Calculated properties

Ru(0001)/CuAl2(110) interface
functional: r²SCAN+rVV10
work of separation per unit area: 4.91 J m⁻²
shortest distance across the interface: 2.51 Å
contact potential across the interface: 0.480 eV

Mo2C(101)/BaSiF6(11-20) interface
functional: r²SCAN+rVV10
remark: this method failed a lab check: work of separation
work of separation per unit area: 0.489 J m⁻²

F-43m ZnS(111)A on P-6m2 GaSe(0001)
functional: r²SCAN+rVV10
work of separation per unit area: 0.377 J m⁻²
shortest distance across the interface: 2.97 Å
interface dipole: 0.599 eV

TiO2(100) [P4_2/mnm]/NaH(100) interface
functional: r²SCAN+rVV10
work of separation per unit area: 0.255 J m⁻²
shortest distance across the interface: 2.44 Å
interface dipole: 0.727 eV

SnS2(0001)/MoO3(100) interface
functional: r²SCAN+rVV10
work of separation per unit area: 0.159 J m⁻²
shortest distance across the interface: 3.09 Å
interface dipole: -0.0896 eV

Fm-3m Au(100) on Pm-3m RuAl(100), fit 4
functional: r²SCAN+rVV10
work of separation per unit area: 4.25 J m⁻²
shortest distance across the interface: 2.82 Å
contact potential across the interface: 0.799 eV

Fm-3m NaF(100) on Fd-3m C(100)
functional: r²SCAN+rVV10
work of separation per unit area: 0.251 J m⁻²
shortest distance across the interface: 2.98 Å
interface dipole: -0.253 eV

AlF3(0001)/hexagonal MoS2(0001) interface
functional: r²SCAN+rVV10
work of separation per unit area: 0.176 J m⁻²
shortest distance across the interface: 2.99 Å
interface dipole: -0.0412 eV

Pt(100)/ThGe(100) interface
functional: r²SCAN+rVV10
work of separation per unit area: 4.31 J m⁻²
shortest distance across the interface: 2.53 Å
contact potential across the interface: 1.98 eV

Fm-3m KCl(100) on Fm-3m CaTe(100)
functional: r²SCAN+rVV10
work of separation per unit area: 0.548 J m⁻²
shortest distance across the interface: 3.01 Å
interface dipole: -1.79 eV

MgCl2(0001)/As2Te3(001) interface
functional: r²SCAN+rVV10
work of separation per unit area: 0.166 J m⁻²
shortest distance across the interface: 3.45 Å
interface dipole: -0.0798 eV

Ni3C(10-14)/Li3Sb(100) interface, lattice match 3
functional: r²SCAN+rVV10
remark: this method failed a lab check: work of separation
work of separation per unit area: 2.15 J m⁻²

P63/mmc Ti2GaN(0001) on P63mc AlN(0001)A, fit 2
functional: r²SCAN+rVV10
remark: this method failed a lab check: work of separation
work of separation per unit area: 4.69 J m⁻²

P4/nmm SrHBr(001) on P42/nmc ZrO2(001)
functional: r²SCAN+rVV10
work of separation per unit area: 0.206 J m⁻²
shortest distance across the interface: 3.12 Å
interface dipole: -0.0346 eV

C2/m Al2O3(100) on C2/m Ga2O3(100)
functional: r²SCAN+rVV10
work of separation per unit area: 2.05 J m⁻²
shortest distance across the interface: 1.92 Å
interface dipole: 0.156 eV

TiN(100)/Nb3Sn(110) interface
functional: r²SCAN+rVV10
work of separation per unit area: 3.02 J m⁻²
shortest distance across the interface: 2.08 Å
contact potential across the interface: -0.837 eV

SnSe2(0001)/SrTiN2(001) interface
functional: r²SCAN+rVV10
work of separation per unit area: 0.631 J m⁻²
shortest distance across the interface: 3.15 Å
interface dipole: 2.58 eV

BaO(100)/In2S3(001) interface
functional: r²SCAN+rVV10
work of separation per unit area: 0.868 J m⁻²
shortest distance across the interface: 2.21 Å
interface dipole: -3.78 eV

Co(0001) on top of HfN(110) (rock salt type)
functional: r²SCAN+rVV10
interface separation energy: 3.67 J m⁻²
adhesion work (no more than twice the surface energy of the metal): 3.67 J m⁻²
wetting angle: 63.9 °
separation between the metal and substrate slabs: 2.14 Å

Fm-3m BaS(100) on Fm-3m LiF(100)
functional: r²SCAN+rVV10
work of separation per unit area: 0.355 J m⁻²
shortest distance across the interface: 2.56 Å
interface dipole: 0.212 eV

Nb2C(201)/BaSnF6(11-20) interface
functional: r²SCAN+rVV10
remark: this method failed a lab check: work of separation
work of separation per unit area: 1.88 J m⁻²

C2/m Ni3Sn4(100) on Fm-3m CaS(100), fit 2
functional: r²SCAN+rVV10
remark: this method failed a lab check: work of separation
work of separation per unit area: 1.33 J m⁻²

NaF(100)/OsAl2(001) interface
functional: r²SCAN+rVV10
work of separation per unit area: 1.01 J m⁻²
shortest distance across the interface: 2.13 Å
interface dipole: -4.11 eV

Fm-3m MgO(100) on I-42m Cu2CdGeTe4(001), fit 2
functional: r²SCAN+rVV10
work of separation per unit area: 0.551 J m⁻²
shortest distance across the interface: 2.01 Å
interface dipole: -1.14 eV

SrTa2O6(001)/CdTe(110) interface
functional: r²SCAN+rVV10
work of separation per unit area: 0.436 J m⁻²
shortest distance across the interface: 2.31 Å
interface dipole: -0.437 eV

MoN(11-20)/DyH2(111) interface
functional: r²SCAN+rVV10
work of separation per unit area: 2.67 J m⁻²
shortest distance across the interface: 1.86 Å
contact potential across the interface: 1.06 eV

BaNbO3(100)/MgO(100) interface
functional: r²SCAN+rVV10
remark: this method failed a lab check: work of separation
work of separation per unit area: 2.28 J m⁻²

Pm-3m NbIr3(111) on P63mc AlN(11-20)
functional: r²SCAN+rVV10
remark: this method failed a lab check: work of separation
work of separation per unit area: 2.89 J m⁻²

YB6(110)/MgO(100) interface, lattice match 2
functional: r²SCAN+rVV10
remark: this method failed a lab check: work of separation
work of separation per unit area: 1.08 J m⁻²

Cr(100)/CaO(100) interface
functional: r²SCAN+rVV10
remark: this method failed a lab check: work of separation
work of separation per unit area: 0.721 J m⁻²

Fm-3m Cu(110) on F-43m ScNiSb(110)
functional: r²SCAN+rVV10
remark: this method failed a lab check: work of separation
work of separation per unit area: 2.67 J m⁻²

ZrC(100)/rhombohedral GeTe(11-20) interface
functional: r²SCAN+rVV10
remark: this method failed a lab check: work of separation
work of separation per unit area: 1.23 J m⁻²